NdPt2B (P6222) / r2SCAN meta-GGA / unscreened Drude plasma energy 2.24 eV / lowest bare plasma energy over all polarisations 1.98 eV / ħω of the lowest plasmon 11.71 eV / −Re(ε)/Im(ε) at a wavelength of 633 nm 0.05 / solar absorptance of an opaque sample 47 % / visible light transmittance of a 10 nm film 31 %
ScRu4Ge3 (I4/mmm) / r2SCAN meta-GGA / unscreened Drude plasma energy 4.60 eV / lowest bare plasma energy over all polarisations 4.09 eV / ħω of the lowest plasmon 20.73 eV / solar absorptance of an opaque sample 52 % / visible light transmittance of a 10 nm film 23 % / bandwidth of hyperbolic dispersion 0.00 eV
AuPd3Sr2As4 (P-4m2) / r2SCAN meta-GGA / unscreened Drude plasma energy 4.01 eV / lowest bare plasma energy over all polarisations 3.07 eV / ħω of the lowest plasmon 13.57 eV / −Re(ε)/Im(ε) at a wavelength of 633 nm 0.64 / solar absorptance of an opaque sample 41 % / visible light transmittance of a 10 nm film 49 %
LaC (C2/m) / r2SCAN+rVV10 / unscreened Drude plasma energy 2.97 eV / lowest bare plasma energy over all polarisations 2.47 eV / ħω of the lowest plasmon 12.66 eV / −Re(ε)/Im(ε) at a wavelength of 633 nm 0.42 / solar absorptance of an opaque sample 51 % / visible light transmittance of a 10 nm film 54 %
UEu2F8 (I4/mmm) / r2SCAN+U / unscreened Drude plasma energy 0.26 eV / lowest bare plasma energy over all polarisations 0.14 eV / ħω of the lowest plasmon 0.17 eV / interband transition threshold 9.25 eV / transparency window width above the plasmon energy 9.07 eV / solar absorptance of an opaque sample 94 %
GaFe4V3 (R-3m) / r2SCAN meta-GGA / unscreened Drude plasma energy 3.02 eV / ħω of the lowest plasmon 16.40 eV / solar absorptance of an opaque sample 42 % / visible light transmittance of a 10 nm film 23 % / bandwidth of hyperbolic dispersion 0.00 eV / absorptive part ε2 of the interband dielectric function averaged from 800 to 2500 nm 45
YScPd2 (P4/mmm) / r2SCAN meta-GGA / unscreened Drude plasma energy 6.34 eV / ħω of the lowest plasmon 11.11 eV / −Re(ε)/Im(ε) at a wavelength of 633 nm 0.79 / solar absorptance of an opaque sample 39 % / visible light transmittance of a 10 nm film 52 % / bandwidth of hyperbolic dispersion 0.00 eV
Al4W2Ca (I4/mmm) / r2SCAN meta-GGA / unscreened Drude plasma energy 4.12 eV / lowest bare plasma energy over all polarisations 3.60 eV / ħω of the lowest plasmon 17.05 eV / solar absorptance of an opaque sample 48 % / visible light transmittance of a 10 nm film 29 % / bandwidth of hyperbolic dispersion 0.00 eV
AuIn2Se4 (I-4) / r2SCAN+rVV10 / unscreened Drude plasma energy 2.34 eV / ħω of the lowest plasmon 14.39 eV / solar absorptance of an opaque sample 72 % / visible light transmittance of a 10 nm film 70 % / bandwidth of hyperbolic dispersion 0.00 eV / absorptive part ε2 of the interband dielectric function averaged from 800 to 2500 nm 5.0
GaYLa2O (P4/mmm) / r2SCAN meta-GGA / unscreened Drude plasma energy 3.82 eV / ħω of the lowest plasmon 8.48 eV / −Re(ε)/Im(ε) at a wavelength of 633 nm 0.46 / solar absorptance of an opaque sample 42 % / visible light transmittance of a 10 nm film 29 % / bandwidth of hyperbolic dispersion 0.00 eV
Zn7La (Immm) / r2SCAN meta-GGA / unscreened Drude plasma energy 5.59 eV / lowest bare plasma energy over all polarisations 5.01 eV / ħω of the lowest plasmon 12.34 eV / −Re(ε)/Im(ε) at a wavelength of 633 nm 0.36 / solar absorptance of an opaque sample 32 % / visible light transmittance of a 10 nm film 21 %
In3Pd2Sr4 (C2/m) / r2SCAN meta-GGA / unscreened Drude plasma energy 2.99 eV / lowest bare plasma energy over all polarisations 2.41 eV / ħω of the lowest plasmon 9.93 eV / −Re(ε)/Im(ε) at a wavelength of 633 nm 0.84 / solar absorptance of an opaque sample 37 % / visible light transmittance of a 10 nm film 43 %
LaY3Bi4 (Cmmm) / r2SCAN+rVV10 / unscreened Drude plasma energy 1.83 eV / ħω of the lowest plasmon 12.85 eV / solar absorptance of an opaque sample 59 % / visible light transmittance of a 10 nm film 32 % / bandwidth of hyperbolic dispersion 0.00 eV / absorptive part ε2 of the interband dielectric function averaged from 800 to 2500 nm 9.4
AlPdRuSc (P4mm) / r2SCAN meta-GGA / unscreened Drude plasma energy 3.51 eV / lowest bare plasma energy over all polarisations 2.69 eV / ħω of the lowest plasmon 15.28 eV / −Re(ε)/Im(ε) at a wavelength of 633 nm 0.16 / solar absorptance of an opaque sample 45 % / visible light transmittance of a 10 nm film 33 %
Ti3Ni4Zn2 (P-3m1) / r2SCAN meta-GGA / unscreened Drude plasma energy 2.62 eV / lowest bare plasma energy over all polarisations 2.44 eV / ħω of the lowest plasmon 14.62 eV / solar absorptance of an opaque sample 42 % / visible light transmittance of a 10 nm film 19 % / bandwidth of hyperbolic dispersion 0.00 eV
IrLa2Te (R3m) / r2SCAN+rVV10 / unscreened Drude plasma energy 2.70 eV / ħω of the lowest plasmon 12.71 eV / solar absorptance of an opaque sample 61 % / visible light transmittance of a 10 nm film 35 % / bandwidth of hyperbolic dispersion 0.00 eV / absorptive part ε2 of the interband dielectric function averaged from 800 to 2500 nm 9.3